Simulation summary

At the GGA-PBEsol level, a (0001)-oriented film of ytterbium aluminum germanide (YbAl2Ge2) (thickness ≈ 14 Å, In substituted for the outermost Al) shows a computed electronic band gap of 0.00 eV.